Calculated properties

a-SiO2 surface, OH coverage 4.1 nm⁻², reaction O-SiMe2(NMe2)* + H2O → O-SiMe2(OH)* + HNMe2 (co-reactant's ligand exchange; following O-H* + SiMe2(NMe2)2 → O-SiMe2(NMe2)* + HNMe2; the grafted Si is bonded to one O of the surface), surface supercell of 1.45 nm²; rev-vdW-DF2//r2SCAN+rVV10 (remark: r2SCAN+rVV10 missed its lab check on barriers; a higher saddle may lie on the way; one patch of a glass that a learned potential made; the saddle covers only a later part of the step; the saddle covers only part of the step); Ea,rev (from adsorbed products) 0.89 eV
Si(100)-(2×1), with one F on each dimer atom, etch step (*Si)2(*SiF)SiF + Cl2(g) → (*Si)2SiClF + *SiClF (Cl2 breaking the Si-Si dimer bond), 1.18 nm² cell; rev-vdW-DF2//r2SCAN+rVV10 (remark: r2SCAN+rVV10 missed its lab check on barriers; a lower path may exist; for an etchant aimed at that atom, though a free one may go elsewhere; the molecule's second half may instead land elsewhere or escape); energy barrier for the reverse reaction 3.47 eV
hydrogen-terminated germanium (110) with one Ge-H bond per top-layer atom, etch step (*Ge)(*GeH)GeCl2 + HCl(g) → (*Ge)GeCl3 + *GeH2 (HCl breaking the Ge-Ge chain bond; once the site has reacted with 1 HCl), in-plane cell area of 1.36 nm²; r2SCAN+rVV10 (remark: this method missed its lab check on barriers; a higher saddle may lie on the way; other bonds change too; the saddle covers only a later part of the step; the saddle covers only part of the step); energy barrier for the reverse reaction 1.17 eV
amorphous Si3N4 with surface concentrations [F] = 4.3 nm⁻² and [NH] = 4.3 nm⁻², etch step (*N)3SiF + HF(g) + NH3(g) → (*N)2SiF2 + *NH + NH3(g) (HF breaking the Si-N back bond, with NH3 as the proton's relay), 1.16 nm² slab cell, reaction at the Si with starting bonds of 1.58 Å to F and 1.73, 1.77 and 1.80 Å to N, of which the 1.80 Å one is cleaved; rev-vdW-DF2//r2SCAN+rVV10 (remark: r2SCAN+rVV10 missed its lab check on barriers; a barrierless path may exist; a higher saddle may lie on the way; a lower path may exist; its edge-sharing tetrahedra may be unusually reactive; one patch of a glass that a learned potential made; one site of one small amorphous model; the saddle covers only a later part of the step; the saddle covers only part of the step; the surface is metastable, as it has a lower form); Ea,rev (from adsorbed products) 3.07 eV